Calculated properties

r²SCAN run on amorphous InGaZnO₄ quenched at 3 K/ps, O atom (bonded to 3 Ga; 3.74 Å from the defect) at an O vacancy holding two H (charge 0; as two H on metals; the missing O was bonded to 1 In, 1 Ga and 2 Zn; nearest metals Ga at 1.9 Å, Zn at 2.2 Å, In at 2.4 Å, Zn at 2.5 Å and Ga at 3.5 Å) (remark: not checked against measurements; a learned potential made the glass; with the core hole its sign may differ) finished: initial-state O 1s binding-energy shift (relative to its element's mean in the defect-free film) = 0.47 eV, initial-state O 1s binding-energy shift (relative to the same atom without the defect) = -0.04 eV